Calculated properties

KCuZrF7 [Cmcm] by DFT (r2SCAN) => K phonon band center 108 cm⁻¹, Cu phonon band center 209 cm⁻¹, Zr phonon band center 247 cm⁻¹, F phonon band center 297 cm⁻¹
vacancy-ordered double perovskite Cs2TeBr6 [Fm-3m], at 300 K by r2SCAN+rVV10 => phonon frequency below which 50% of the heat is carried for a grain size of 100 nm 32 cm⁻¹, phonon frequency below which 90% of the heat is carried for a grain size of 100 nm 202 cm⁻¹
rhombohedral ordered Cd₀.₅Zn₀.₅Se₀.₅S₀.₅ [R3m] by DFT (r2SCAN) (remark: signs depend on the cell's orientation) => second-harmonic generation coefficient d33 39.7 pm/V, second-harmonic generation coefficient d22 -9.46 pm/V, second-harmonic generation coefficient d31 -1.36 pm/V
rhombohedral boron phosphide [R3̄m], 300 K by DFT (r2SCAN) => intragrain lattice thermal conductivity along a for a grain size of 100 nm 100 W/m-K, b-axis lattice thermal conductivity of a single 100 nm grain 100 W/m-K, lattice thermal conductivity κ_L of an individual 100 nm crystallite along the c axis 76 W/m-K